Calculated properties

formula  symmetry  method  remark  mixing energy relative to Hf2TaN3 and Zr2TaN3 in the Immm structure [meV atom⁻¹]
HfZrTaN3  C2/c  PET-OMAD-S (machine-learned potential)  doubtful: the cell and its end members may not have kept one structure  -3.026